Computed values

SiF$_{2}$I(a) → SiFI(a) + F(a) on the Si-terminated (10$\bar{1}$2) face of TaSi$_{2}$
functional: RPBE//rev-vdW-DF2
activation barrier from the adsorbed reactant: 0.62 eV